We ran r²SCAN on a (11-2)-oriented surface of monoclinic MnFe₃Al (P2₁/c) and found that its surface energy is 2.16 J/m². We ran r²SCAN on a (20-21)-oriented surface of trigonal BaMg₂Sb₂ (P-3m1) and found that its surface energy is 0.53 J/m². When a (101)-oriented surface of orthorhombic Ta₆Mo₅Mn (Immm) is calculated with r²SCAN, the surface energy is 3.04 J/m². When the (100) surface of InAl2N3 (Cmc21) is calculated with r²SCAN, the surface energy is 2.03 J/m². We ran r²SCAN on the (001) surface of TlCuMnS2 (I-4m2) (remark: may be polar) and found that its surface energy is 0.61 J/m². We ran r²SCAN on the (101) surface of SrReO4 (I41/a) and found that its surface energy is 0.77 J/m². When a (10-1)-oriented surface of monoclinic Zr₂S₃ (C2/m) is calculated with GGA-PBEsol, the surface energy is 0.61 J/m². When a (011)-oriented surface of monoclinic Ba(N₃)Cl (P2₁/m) is calculated with r²SCAN, the surface energy is 0.30 J/m². When a (110)-oriented surface of cubic Lu₆Mn₂₃ (Fm-3m) is calculated with r²SCAN, the surface energy is 1.68 J/m². When a (100)-oriented surface of chalcopyrite ZnGeSb₂ (I-42d) is calculated with r²SCAN, the surface energy is 0.63 J/m². When the (101) surface of Mg3Ag7Hg2 (C2/m) is calculated with r²SCAN, the surface energy is 0.82 J/m². We ran r²SCAN on the (20-1) surface of Nb2PdSe6 (C2/m) and found that its surface energy is 0.05 J/m². When a (112)-oriented surface of tetragonal Mg₂SeS (P-4m2) is calculated with r²SCAN, the surface energy is 0.59 J/m². We ran r²SCAN+rVV10 on a (210)-oriented surface of monoclinic Cu₂Ga₂Te₃S (C2) and found that its surface energy is 0.55 J/m². When a (001)-oriented surface of monoclinic Bi₂O₂(SO₄) (C2/c) is calculated with r²SCAN+rVV10, the surface energy is 0.64 J/m². When a (403)-oriented surface of orthorhombic C₂ONSF (Pca2₁) is calculated with r²SCAN+D4, the surface energy is 0.13 J/m².